Calculated properties

La2Pd6Zn in P-3m1 | r²SCAN | minimum palladium–zinc bond distance d_min: 2.52 Å | minimum lanthanum–palladium bond distance d_min: 2.96 Å
tetragonal Sr₂Ni₃PdGe₄ in P4̄m2 | r²SCAN | minimum nickel–germanium bond distance d_min: 2.43 Å | minimum palladium–germanium bond distance d_min: 2.48 Å | minimum strontium–germanium bond distance d_min: 3.23 Å